Computed values

Fe(SeO4)F (space group No. 2) | r²SCAN+U | electrons per atom (filled shells, Fe 3d): 5.6 | band centre from the valence band top (filled shells, Fe 3d): -5.65 eV | electrons per atom (filled shells, Se 4p): 1.4 | band centre from the valence band top (filled shells, Se 4p): -5.47 eV | electrons per atom (filled shells, O 2p): 4.9 | band centre from the valence band top (filled shells, O 2p): -2.35 eV
Y4TeS2 (space group No. 166) | r²SCAN+rVV10 | electrons per atom (filled shells, S 3p): 4.6 | band centre from the Fermi level (filled shells, S 3p): -5.45 eV
CaRhAu (space group Imma) | r²SCAN | electrons per atom (filled shells, Rh 4d): 8.7 | band centre from the Fermi level (filled shells, Rh 4d): -1.94 eV | electrons per atom (filled shells, Au 5d): 9.7 | band centre from the Fermi level (filled shells, Au 5d): -5.06 eV
AgFe2GaTe4 (space group No. 121) | r²SCAN+rVV10 | electrons per atom (filled shells, Ga 4p): 1.9 | electrons per atom (filled shells, Te 5s): 1.7 | band centre from the valence band top (filled shells, Te 5s): -11.60 eV | electrons per atom (filled shells, Te 5p): 4.6 | band centre from the valence band top (filled shells, Te 5p): -3.05 eV
La2MgHf (space group No. 123) | r²SCAN | electrons per atom (filled shells, La 5d): 2.7 | band centre from the Fermi level (filled shells, La 5d): -1.22 eV | electrons per atom (filled shells, La 4f): 0.1 | band centre from the Fermi level (filled shells, La 4f): -0.64 eV | electrons per atom (filled shells, Hf 5d): 2.7 | band centre from the Fermi level (filled shells, Hf 5d): -0.86 eV
AuSn2 (space group No. 140) | r²SCAN | electrons per atom (filled shells, Au 5d): 9.6 | band centre from the Fermi level (filled shells, Au 5d): -5.04 eV | electrons per atom (filled shells, Sn 5s): 1.7 | band centre from the Fermi level (filled shells, Sn 5s): -6.77 eV | electrons per atom (filled shells, Sn 5p): 2.4 | band centre from the Fermi level (filled shells, Sn 5p): -3.56 eV
Sm2InGe2 (space group P4/mbm) | r²SCAN | electrons per atom (filled shells, Sm 5d): 2.2 | band centre from the Fermi level (filled shells, Sm 5d): -2.43 eV | electrons per atom (filled shells, In 5s): 1.2 | band centre from the Fermi level (filled shells, In 5s): -5.61 eV | electrons per atom (filled shells, In 5p): 1.9 | band centre from the Fermi level (filled shells, In 5p): -3.04 eV
SnIrTe (space group No. 4) | r²SCAN | electrons per atom (filled shells, Sn 5s): 1.5 | band centre from the valence band top (filled shells, Sn 5s): -7.09 eV | electrons per atom (filled shells, Sn 5p): 2.5 | band centre from the valence band top (filled shells, Sn 5p): -3.01 eV | electrons per atom (filled shells, Ir 5d): 8.1 | band centre from the valence band top (filled shells, Ir 5d): -2.78 eV
FeCoAlB2 (space group No. 38) | r²SCAN | electrons per atom (filled shells, B 2p): 2.7 | band centre from the Fermi level (filled shells, B 2p): -6.18 eV
CsSmGeSe4 (space group P212121) | r²SCAN+rVV10 | electrons per atom (filled shells, Se 4p): 4.6 | band centre from the valence band top (filled shells, Se 4p): -1.76 eV
Sr4SiAt4 (space group No. 12) | r²SCAN+rVV10 | electrons per atom (filled shells, Si 3p): 4.5 | band centre from the valence band top (filled shells, Si 3p): -0.63 eV | electrons per atom (filled shells, At 6p): 5.7 | band centre from the valence band top (filled shells, At 6p): -3.96 eV
RbTlIrF6 (space group No. 163) | r²SCAN | electrons per atom (filled shells, Ir 5d): 6.5 | band centre from the valence band top (filled shells, Ir 5d): -3.24 eV | electrons per atom (filled shells, F 2p): 5.6 | band centre from the valence band top (filled shells, F 2p): -4.53 eV
K2PuF6 (space group No. 71) | r²SCAN+U | electrons per atom (filled shells, K 3p): 6.0 | band centre from the valence band top (filled shells, K 3p): -10.25 eV | electrons per atom (filled shells, Pu 6d): 1.1 | band centre from the valence band top (filled shells, Pu 6d): -3.54 eV | electrons per atom (filled shells, Pu 5f): 4.6 | band centre from the valence band top (filled shells, Pu 5f): -1.00 eV
Zr4Co2In4Sn (space group No. 10) | r²SCAN | electrons per atom (filled shells, Zr 4d): 3.2 | band centre from the Fermi level (filled shells, Zr 4d): -2.10 eV | electrons per atom (filled shells, Co 3d): 7.8 | band centre from the Fermi level (filled shells, Co 3d): -2.20 eV | electrons per atom (filled shells, In 5s): 1.1 | band centre from the Fermi level (filled shells, In 5s): -6.05 eV
Ce3Pa2PuN6 (space group C2/m) | r²SCAN | electrons per atom (filled shells, Pa 5f): 1.5 | band centre from the Fermi level (filled shells, Pa 5f): -2.23 eV | electrons per atom (filled shells, Pu 6d): 1.6 | band centre from the Fermi level (filled shells, Pu 6d): -2.99 eV | electrons per atom (filled shells, Pu 5f): 5.1 | band centre from the Fermi level (filled shells, Pu 5f): -1.22 eV
CrRuIrAl (space group F-43m) | r²SCAN | electrons per atom (filled shells, Cr 3d): 4.8 | band centre from the valence band top (filled shells, Cr 3d): -2.46 eV | electrons per atom (filled shells, Ru 4d): 7.5 | band centre from the valence band top (filled shells, Ru 4d): -2.83 eV | electrons per atom (filled shells, Ir 5d): 8.0 | band centre from the valence band top (filled shells, Ir 5d): -3.66 eV
Ta2Cr3Ge (space group No. 166) | r²SCAN | electrons per atom (filled shells, Ta 5d): 4.0 | band centre from the Fermi level (filled shells, Ta 5d): -2.31 eV | electrons per atom (filled shells, Cr 3d): 5.2 | band centre from the Fermi level (filled shells, Cr 3d): -2.10 eV | electrons per atom (filled shells, Ge 4s): 1.2 | band centre from the Fermi level (filled shells, Ge 4s): -10.24 eV
Sc3CuS (space group No. 63) | r²SCAN | electrons per atom (filled shells, Sc 3d): 1.9 | band centre from the Fermi level (filled shells, Sc 3d): -1.72 eV | electrons per atom (filled shells, Cu 3d): 9.7 | band centre from the Fermi level (filled shells, Cu 3d): -3.31 eV | electrons per atom (filled shells, S 3p): 4.7 | band centre from the Fermi level (filled shells, S 3p): -5.28 eV
C9H12N4O3 (space group No. 2) | r²SCAN+rVV10 | electrons per atom (filled shells, C 2p): 2.6 | band centre from the valence band top (filled shells, C 2p): -5.19 eV | electrons per atom (filled shells, H 1s): 0.6 | band centre from the valence band top (filled shells, H 1s): -6.63 eV | electrons per atom (filled shells, O 2p): 4.8 | band centre from the valence band top (filled shells, O 2p): -3.20 eV
Tl3Mg2SbTe6 (space group No. 12) | r²SCAN+rVV10 | electrons per atom (filled shells, Tl 6s): 1.8 | band centre from the Fermi level (filled shells, Tl 6s): -5.04 eV | electrons per atom (filled shells, Tl 6p): 1.3 | electrons per atom (filled shells, Sb 5s): 1.9 | band centre from the Fermi level (filled shells, Sb 5s): -8.87 eV | electrons per atom (filled shells, Sb 5p): 2.7
ZrNi4Ga3 (space group R-3m) | r²SCAN | electrons per atom (filled shells, Ga 4p): 2.5 | band centre from the Fermi level (filled shells, Ga 4p): -4.02 eV
Sr2Ir4InGe3 (space group P-4m2) | r²SCAN | electrons per atom (filled shells, Ge 4s): 1.5 | band centre from the Fermi level (filled shells, Ge 4s): -9.41 eV | electrons per atom (filled shells, Ge 4p): 2.9 | band centre from the Fermi level (filled shells, Ge 4p): -3.99 eV
Y3IrC4 (space group No. 12) | r²SCAN | electrons per atom (filled shells, Y 4d): 1.9 | band centre from the Fermi level (filled shells, Y 4d): -3.38 eV | electrons per atom (filled shells, Ir 5d): 7.8 | band centre from the Fermi level (filled shells, Ir 5d): -3.75 eV | electrons per atom (filled shells, C 2p): 3.2 | band centre from the Fermi level (filled shells, C 2p): -5.32 eV
TlSrCdBr5 (space group No. 15) | r²SCAN+rVV10 | electrons per atom (filled shells, Tl 6s): 2.0 | band centre from the valence band top (filled shells, Tl 6s): -3.06 eV | electrons per atom (filled shells, Tl 6p): 0.8 | electrons per atom (filled shells, Cd 4d): 10 | band centre from the valence band top (filled shells, Cd 4d): -7.09 eV | electrons per atom (filled shells, Br 4p): 5.6